## CaSnI4 [C2/m]
HSE06 hybrid DFT results
calculated band gap Eg: 2.80 eV

## Ti₂Cr₂C₃ [R3m, rhombohedral]
mBEEF results
magnetic moment: 0.42 μB per atom